PET-MAD-S 1.6 (machine-learned potential) run on InGaTe2 [I222] (remark: without LO-TO splitting) finished: highest optical phonon frequency at Γ = 209 cm^-1
GFN1-xTB (tight binding) run on ordered WS₁.₅Se₀.₅ [Pmm2, #25], +1% [001] uniaxial strain (remark: without LO-TO splitting) finished: highest optical phonon frequency at Γ = 441 cm^-1
PBEsol run on ordered Cs₀.₅Na₀.₅O₄I [R3̄m, #166] (remark: without LO-TO splitting) finished: highest optical phonon frequency at Γ = 840 cm^-1
LDA run on α-GeTe [R3m], +0.5% uniaxial strain along [11-20] (remark: without LO-TO splitting) finished: highest optical phonon frequency at Γ = 134 cm^-1 [experiment: unstrained GeTe (rhombohedral, R3m): highest zone-centre phonon 122 cm⁻¹ (A1 mode, Raman)]
MACE-MPA-0 (machine-learned potential) run on Zr₂CN [P4/mmm, #123] (remark: without LO-TO splitting) finished: highest optical phonon frequency at Γ = 423 cm^-1
PBEsol run on AuIn₂ intermetallic [P3̄m1, #164] (remark: without LO-TO splitting) finished: highest optical phonon frequency at Γ = 144 cm^-1
PBE run on NiAs-type nickel bismuthide (remark: without LO-TO splitting) finished: highest optical phonon frequency at Γ = 204 cm^-1
MACE-MPA-0 (machine-learned potential) run on AgInOS [P3m1, #156] (remark: without LO-TO splitting) finished: highest optical phonon frequency at Γ = 324 cm^-1